Calculations on CdMg2O3 (space group P-3m1) with r²SCAN+rVV10, without spin-orbit coupling, over all directions yield a me* of 0.34 m0.
Calculations on cubic AsBaPt with r²SCAN+rVV10 yield an E_f of -1.15 eV per atom.
With r²SCAN+U, we obtain for CoGa2O4 (cobalt gallate) (space group Fd-3m) (remark: without scattering by spins) a κL along a at 300 K (BTE, r2SCAN+U) of 24.15 W/m·K, a lattice thermal conductivity along the b axis at 300 K (BTE, r2SCAN+U) of 24.15 W/m·K, a κL along c at 300 K (r2SCAN+U, phonon BTE) of 24.15 W/m·K, a phonon thermal conductivity κph in the direction where it is highest, from the Boltzmann equation with r2SCAN+U at 300 K of 24.15 W/m·K and an orientation-averaged κph at 300 K with all elements monoisotopic (Boltzmann transport, r2SCAN with a Hubbard U correction) of 24.29 W/m·K. Measurements on it find a thermal conductivity of 13.4 W/(m K) (spinel, single crystal, 298 K).
Calculations on Al2CS (space group I-42d) with PBEsol, with the gap widened to HSE06's yield a high-frequency dielectric constant with the band gap corrected to the HSE06 value of 5.9 and a static dielectric constant with the band gap corrected to the HSE06 value of 9.9.
With Boltzmann equation in the hybrid HSE06, we obtain for BaCu3Se3 (space group Immm) (temperature: 300, grain: 50) a mean relative phonon linewidth at 300 K (BTE, HSE06) of 6.74 %.
With a thermal average over PBEsol's bands (fitted to HSE06's, with spin-orbit coupling), we obtain for ordered Mg0.25Zn0.75Te (space group I-42m) an electron conductivity effective mass (HSE06) of 0.147 m0.
Calculations on AgLaOTe (space group P4/nmm) with a fit to the RPA's screening (on r²SCAN's bands) yield an inverse range of the dielectric screening of 1.30 Å⁻¹.
With DFT (r2SCAN), we obtain for an O4Sc2Y(0 2 3) slab (space group Cmcm) a work function of 3.53 eV.
With DFT (r2SCAN), we obtain for CHf2N (space group R-3m) a spectral width of the hyperbolic region of 0.00 eV, a CIELAB chroma of 33, a L* value of 63.7, a CIELAB red–green component of 19, a b* (yellowness/blueness) of 26 and a smallest principal value of ħω_p of 6.64 eV.
With DFT (r2SCAN), we obtain for a GaPSr(0 1 1) slab (space group Pnma) a work function of 2.24 eV.
Calculations on BaPt (space group P63/mmc) with DFT (r2SCAN) yield a ρ of 9.05 g/cm³, a ΔE vs. competing phases of -43 meV atom⁻¹, an E_coh per atom of 4.75 eV per atom and a N(EF) of 0.25 per eV per atom.
Calculations on Be3Se4Zn (space group P-43m) with DFT (r2SCAN) yield a ρ of 4.57 g/cm³, a ΔE vs. competing phases of 25 meV atom⁻¹ and an E_coh per atom of 3.76 eV per atom.